DFT results

Formula	Symmetry	Method	Result
Ba2LaTaO6	P21/c	HSE06	computed direct gap E_g^dir 5.21 eV; mass per unit volume 7.13 g/cm^3; signed distance to the hull of all other phases (positive above) -14 meV atom⁻¹
KBa₃GeSe₃	I-43m	HSE06	computed direct gap E_g^dir 1.79 eV; computed band gap including spin-orbit coupling 1.67 eV
Sn₂GeO₆	P321	HSE06	computed direct gap E_g^dir 3.42 eV; computed band gap including spin-orbit coupling 3.42 eV
Tl₃CaCdTa₃O₁₄	R-3m	r2SCAN+rVV10	computed direct gap E_g^dir 1.36 eV
BeAl₆As₄Se₄	F-43m	HSE06	computed direct gap E_g^dir 2.42 eV
BAs₃O₆	P-1	HSEsol	computed direct gap E_g^dir 5.40 eV; computed band gap including spin-orbit coupling 5.30 eV; mass per unit volume 3.37 g/cm^3; signed distance to the hull of all other phases (positive above) 37 meV atom⁻¹
beryllium aluminum tin nitride BeAl₂SnN₄	Pc	r2SCAN	computed direct gap E_g^dir 3.12 eV
Mg₉In₁₄GeS₃₂	Cmm2	HSE06	computed direct gap E_g^dir 2.22 eV; computed band gap including spin-orbit coupling 2.21 eV